Simulation summary

Ni-Cu-Al compound Ni2CuAl3 (P4/mmm), (100)-oriented surface, terminated by a half layer of Ni2Cu over 3 Al | r2SCAN meta-GGA | surface energy 2.26 J/m²
CHf2Tl MAX phase, (10-10)-oriented surface, terminated by Tl (out of Hf2Tl) over 2 Hf (out of Hf2Tl) and 2 C | r2SCAN meta-GGA | surface energy 1.84 J/m²
strontium bismuth vanadium oxide Sr2BiV3O11 (P-1), (100)-oriented surface, terminated by O over O | r2SCAN meta-GGA | surface energy 0.56 J/m²
YNiGa (Pnma), (001) surface, ending in Y over NiGa | r2SCAN meta-GGA | surface energy 1.67 J/m²
rubidium magnesium hydride Rb4Mg3H10 (Cmce), (001)-oriented surface, terminated by a half layer of H over Mg | r2SCAN meta-GGA | surface energy 0.35 J/m²
strontium tin selenide Sr4SnSe5 (I4), (100)-oriented surface, terminated by a half layer of SnSe over SrSe | r²SCAN+rVV10 | surface energy 0.58 J/m²
GeOSe2Sr (P2_12_12_1), (103)-oriented surface, terminated by SrO (out of SrO2Se) over Se, Se, OSe (out of SrO2Se) and GeSe | r2SCAN meta-GGA | surface energy 0.49 J/m²
CaO3Se (P2_1/c), (10-1)-oriented surface, terminated by O over O and CaO | r2SCAN meta-GGA | surface energy 0.44 J/m²
Y-Co-Ga compound Y5Co5Ga (Cmcm), (011)-oriented surface, terminated by Co over Y, Y, YCo2, Y and YCo2 | r2SCAN meta-GGA | surface energy 1.18 J/m²
MnInAlSe4 (I-4), (001) surface, ending in half a plane of Al over 2 Se | r²SCAN+rVV10 | surface energy 0.82 J/m²
ordered W0.25Mo0.75 (R-3m), (02-21)-oriented surface, terminated by WMo3 over WMo3 | r2SCAN meta-GGA | surface energy 3.15 J/m²
C13H14Cl2N2Zn (P21/m), (10-1) surface, ending in 2 H over 2 H (out of C3H4Cl), Cl, 2 C, C3H2Cl (out of C3H4Cl), ZnC2H2, C2H, H, 2 C and C2N2H4 | r²SCAN+rVV10 | surface energy 0.13 J/m²
AuLa2OP2 (C2/m), (010)-oriented surface, terminated by AuLa2OP2 over AuLa2OP2 | r2SCAN meta-GGA | surface energy 1.09 J/m²
Ni-Cu compound Ni3Cu (Pm-3m), (110)-oriented surface, terminated by a half layer of Ni over NiCu | r2SCAN meta-GGA | surface energy 2.33 J/m²
In-Bi compound InBi (P4/nmm), (100)-oriented surface, terminated by a half layer of InBi over InBi | r²SCAN+rVV10 | surface energy 0.62 J/m²
lead lanthanum iodide PbLa3I3 (I4_132), (211)-oriented surface, terminated by I (out of PbLa3I3) over a half layer of La4I4, PbLa3I2 (out of PbLa3I3) and Pb2La2I2 | r²SCAN+rVV10 | surface energy 0.61 J/m²
manganese titanium fluoride MnTiF6 (Fm-3m), (100)-oriented surface, terminated by F over MnTiF4 | r²SCAN+U | surface energy 0.32 J/m²
HfZr4TiSi4 (P4/m), (201) surface, ending in 2 Si over 2 Zr | r2SCAN meta-GGA | surface energy 1.96 J/m²
B4H16NaY (C222_1), (100)-oriented surface, terminated by a half layer of H over 2 H (out of B2H2), 2 B (out of B2H2), 2 H, a half layer of H and 2 H | r2SCAN meta-GGA | surface energy 0.09 J/m²
ordered Mg0.2Cd0.8Se (R3m), (11-20)-oriented surface, terminated by MgCd4Se5 over MgCd4Se5 | r²SCAN+rVV10 | surface energy 0.50 J/m²
monoclinic CoO6Sr2W, (001)-oriented surface, terminated by a half layer of Sr over O | r²SCAN+U | surface energy 1.31 J/m²
AgBS2 (R3c), (11-20)-oriented surface, terminated by Ag over AgS | r2SCAN meta-GGA | surface energy 0.26 J/m²
Ho-Co-Ga compound HoCoGa (Pnma), (100)-oriented surface, terminated by Ho over Co | r2SCAN meta-GGA | surface energy 1.66 J/m²
Ag2CrTe4 (Imma), (101) surface, ending in half a plane of Cr over Ag | r²SCAN+rVV10 | surface energy 0.54 J/m²